Simulation summary

## Ti2FeIr (P4/mmm, no. 123)
GGA-PBEsol results
polycrystalline longitudinal sound velocity: 5.601 km/s
S-wave velocity of the polycrystalline material: 2.833 km/s
Debye temperature ΘD from the average sound velocity: 396.3 K